- C6H12N2PdS4 (space group P-1), at 6 GPa: EV93 mh* (harmonic average over directions) 2.233 m₀